Formula, Case, Method, Remark, QCC C_Q for Zn-67 [MHz]
amorphous InGaZnO4 (cooled at 270 K/ps), "Zn atom (bonded to 5 O; 3.17 Å from the defect) at an O vacancy (charge +2; the missing O was bonded to 1 In, 1 Ga and 2 Zn; nearest metals In at 2.4 Å, Zn at 2.4 Å, Ga at 2.6 Å, Zn at 3.0 Å and Zn at 3.2 Å)", HSE06 on r²SCAN geometries, such values missed their lab check; a learned potential made the glass, -24.5